Simulation summary

- Ba4SrAu2S7O (space group Cm), +3% biaxial strain in the (100) plane, other dimensions held: RS-DDH theoretical direct gap Eg,dir 1.513 eV
- Ir3Cr (space group Pm-3m, cubic), (110) in-plane biaxial strain of +1.5%, no out-of-plane cell relaxation: LAK density of states N(E) averaged over approximately EF ± 0.2 eV 0.662 states/eV per atom, Fermi velocity averaged over the Fermi surface 5.851 10⁵ m/s, DOS spin polarization near EF 42.72 %, max. atomic spin moment ms 2.737 Bohr magnetons
- MnK2I5Br (space group I4mm, tetragonal): PBEsol softest optical mode frequency at q = 0 (negative if unstable) -28.91 cm⁻¹
- Heusler TaRu2Al (space group Fm-3m): BEEF-vdW E_f -0.7 eV atom⁻¹
- Ni2CuSn (space group I4/mmm), -2% biaxial strain in the (001) plane: PBEsol softest optical mode frequency at q = 0 (negative if unstable) 144.1 cm⁻¹
- gray antimony (Sb), biaxial ε∥ = -0.5%, (11-20) plane: r2SCAN+D3(BJ)-ATM strain energy Es 0.374 meV atom⁻¹, direction-averaged in-plane stress σip (positive for tension) -0.384 GPa
- MnLa3Sb (space group P4mm, tetragonal): HSE06 theoretical energy gap 0.0 eV
- InLaAgSr (space group P4mm, tetragonal): PBEsol (remark: doubtful) Fermi velocity averaged over the Fermi surface 2.901 10⁵ m/s
- Cu2La2Sb2N (space group I4/mmm): PBEsol compression modulus 63 GPa
- Si5C3 (space group Amm2): AM05 density of states N(E) averaged over approximately EF ± 0.2 eV 0.252 states/eV per atom
- AlGa2N2As (space group Imm2, orthorhombic): AM05 theoretical energy gap 0.0 eV
- Ru2SrO6 (space group P-31m, trigonal): PBEsol+DMFT largest paramagnetic-state d-shell local moment at long times 0.790 Bohr magnetons, largest instantaneous d-shell magnetic moment 1.857 Bohr magnetons, m*/m_band 1.942